ordered W0.5Mo0.5O3 (Cmm2), starting from Cmm2 polymorph 1 by RPBE (remark: doubtful: it includes the strain energy of another functional's geometry) => formation energy -1.93 eV/atom